Computed values

r2SCAN+rVV10 run on Cd3Te2Cl2 (I213) finished: crystallographic density D_x = 5.55 g/cc, energy relative to competing phases = 75 meV/atom, cohesive energy per atom = 2.49 eV/atom
optB86b-vdW run on TiTeSe4 (C2/m) finished: crystallographic density D_x = 5.29 g/cc, N(E_F) = 0.081 per eV per atom
r2SCAN+rVV10 run on PbSiO4 (Cmcm) finished: crystallographic density D_x = 6.56 g/cc, cohesive energy per atom = 5.16 eV/atom
r2SCAN meta-GGA run on L10 ZnPt (P4/mmm) finished: crystallographic density D_x = 15.29 g/cc, energy relative to competing phases = -79 meV/atom, cohesive energy per atom = 4.21 eV/atom, N(E_F) = 0.21 per eV per atom
r2SCAN+rVV10 run on Al2Pt2RaLi (Cmmm) finished: crystallographic density D_x = 8.83 g/cc, energy relative to competing phases = 190 meV/atom, cohesive energy per atom = 4.49 eV/atom, N(E_F) = 0.52 per eV per atom
DFT (PBEsol) run on Sr3MgSnO6 (R-3c) finished: crystallographic density D_x = 5.40 g/cc
r2SCAN meta-GGA run on HoAuPb (F-43m) finished: crystallographic density D_x = 12.26 g/cc, energy relative to competing phases = -84 meV/atom, N(E_F) = 0.03 per eV per atom
r2SCAN meta-GGA run on FeCrP2 (P2_1/m) finished: crystallographic density D_x = 5.75 g/cc, energy relative to competing phases = 73 meV/atom, cohesive energy per atom = 4.17 eV/atom, N(E_F) = 0.42 per eV per atom
r2SCAN meta-GGA run on Sn2GaRh2 (P-3m1) finished: crystallographic density D_x = 9.44 g/cc, energy relative to competing phases = 43 meV/atom, cohesive energy per atom = 4.54 eV/atom, N(E_F) = 0.22 per eV per atom
r2SCAN meta-GGA run on InLa3O6 (R-3) finished: crystallographic density D_x = 6.17 g/cc, cohesive energy per atom = 6.33 eV/atom
r2SCAN+rVV10 run on BaMg2Sb2 (P-3m1) finished: crystallographic density D_x = 4.44 g/cc, energy relative to competing phases = -112 meV/atom, cohesive energy per atom = 3.25 eV/atom [experiment: density = 4.47 g/cm³ (Al2CaSi2 type, X-ray density)]
r2SCAN+rVV10 run on SrTlOBr (P2_1/m) finished: crystallographic density D_x = 5.72 g/cc, energy relative to competing phases = 76 meV/atom, cohesive energy per atom = 4.06 eV/atom
DFT (PBEsol) run on BaTa2O11As2 (R32) finished: crystallographic density D_x = 5.86 g/cc
r2SCAN meta-GGA run on Pt2Pd2Te (Cmcm) finished: crystallographic density D_x = 12.79 g/cc, cohesive energy per atom = 4.51 eV/atom, N(E_F) = 1.053 per eV per atom
r2SCAN meta-GGA run on NaHf4Tc3Pd2 (P4/mmm) finished: crystallographic density D_x = 11.67 g/cc, cohesive energy per atom = 5.88 eV/atom, N(E_F) = 0.706 per eV per atom
r2SCAN meta-GGA run on Li2CaSiO4 (I-42m) finished: crystallographic density D_x = 2.97 g/cc, energy relative to competing phases = -19 meV/atom, cohesive energy per atom = 5.57 eV/atom
r2SCAN meta-GGA run on Hf2CoCu (Fm-3m) finished: crystallographic density D_x = 12.18 g/cc, energy relative to competing phases = 56 meV/atom, cohesive energy per atom = 5.58 eV/atom, N(E_F) = 0.54 per eV per atom
r2SCAN meta-GGA run on Co4Nb3As4 (Cmm2) finished: crystallographic density D_x = 7.61 g/cc, energy relative to competing phases = 54 meV/atom, cohesive energy per atom = 4.93 eV/atom
r2SCAN+rVV10 run on BaGa2H2 (P-3m1) finished: crystallographic density D_x = 5.39 g/cc, energy relative to competing phases = -95 meV/atom, cohesive energy per atom = 3.17 eV/atom, N(E_F) = 0.04 per eV per atom
r2SCAN meta-GGA run on RuBe2Si (Fm-3m) finished: crystallographic density D_x = 5.92 g/cc, energy relative to competing phases = 497 meV/atom, cohesive energy per atom = 4.66 eV/atom, N(E_F) = 0.50 per eV per atom
r2SCAN+rVV10 run on CaMg2As2 (P-3m1) finished: crystallographic density D_x = 3.45 g/cc, energy relative to competing phases = -112 meV/atom, cohesive energy per atom = 3.53 eV/atom [experiment: density = 3.4 g/cm³ (Al2CaSi2 type, X-ray density)]
r2SCAN meta-GGA run on yttrium orthovanadate (I4_1/amd) finished: crystallographic density D_x = 4.24 g/cc, energy relative to competing phases = -204 meV/atom, cohesive energy per atom = 6.65 eV/atom [experiment: density = 4.25 g/cm³ (zircon type, synthetic)]
r2SCAN meta-GGA run on PtSiS (P2_13) finished: crystallographic density D_x = 8.65 g/cc, energy relative to competing phases = 36 meV/atom, cohesive energy per atom = 5.23 eV/atom
r2SCAN meta-GGA run on Na2PO3 (C2/m) finished: crystallographic density D_x = 2.65 g/cc, energy relative to competing phases = 33 meV/atom, cohesive energy per atom = 4.63 eV/atom
DFT (PBEsol) run on InPO4 (I41/amd) finished: crystallographic density D_x = 5.24 g/cc [experiment: InPO4 (orthorhombic, Cmcm): density = 4.9 g/cm³ (298 K)]
r2SCAN meta-GGA run on CuLaBaO4 (I4mm) finished: crystallographic density D_x = 6.83 g/cc, energy relative to competing phases = 21 meV/atom, cohesive energy per atom = 5.46 eV/atom
r2SCAN meta-GGA run on Dy2NiCu2Si5 (P4mm) finished: crystallographic density D_x = 6.93 g/cc, energy relative to competing phases = 99 meV/atom, N(E_F) = 0.20 per eV per atom
r2SCAN+rVV10 run on Mg2GeSe4 (I-4) finished: crystallographic density D_x = 4.02 g/cc, energy relative to competing phases = 68 meV/atom, cohesive energy per atom = 3.57 eV/atom
r2SCAN meta-GGA run on NaTaO3 (R-3) finished: crystallographic density D_x = 6.53 g/cc, energy relative to competing phases = 28 meV/atom, cohesive energy per atom = 6.38 eV/atom [experiment: NaTaO3 (perovskite type, Pnma): density = 7.119 g/cm³ (X-ray cell volume)]
r2SCAN meta-GGA run on CaCu5-type Cu5Eu finished: crystallographic density D_x = 8.58 g/cc, energy relative to competing phases = -40 meV/atom, cohesive energy per atom = 3.72 eV/atom, N(E_F) = 0.56 per eV per atom
r2SCAN meta-GGA run on K2Pd3Ge (R-3m) finished: crystallographic density D_x = 6.58 g/cc, energy relative to competing phases = 52 meV/atom, cohesive energy per atom = 3.22 eV/atom, N(E_F) = 0.41 per eV per atom
r2SCAN meta-GGA run on orthorhombic gadolinium scandate finished: crystallographic density D_x = 6.64 g/cc, energy relative to competing phases = -6 meV/atom, cohesive energy per atom = 7.11 eV/atom [experiment: density = 6.638 g/cm³ (perovskite, from unit-cell volume)]